According to PET-OMAD-S (machine-learned potential), a neutral Al vacancy (V_Al) in Cu3AlTe4 (I-42m) (pure-element reservoirs, 32-atom supercell) has a defect formation energy of 2.34 eV.

According to DFT-r2SCAN, a neutral Si vacancy in Ba3Ge2Si2 (Immm) (35-atom cell) has a mean outward shift of the defect site's first shell of neighbours of 0.125 Å and a largest shift of a host atom of 0.246 Å.

According to DFT-r2SCAN, substitutional Ge on the Ga site (Ge_Ga) (site 1 of 6) in Ga6AlP3As4 (Imm2) (1 out of 12) has a lattice constant a of 3.968 Å, a lattice constant b of 3.945 Å, a lattice constant c of 38.96 Å, a mean distance from the doped site to its 4 nearest neighbours of 2.455 Å and a change in volume per atom of 0.551 %.

According to HISS, a neutral Pd vacancy (14-fold site) in Pd4Bi3 (I4/mmm) (35-atom cell) has a density of states within about 0.4 eV of the Fermi level of 0.291 states/eV per atom.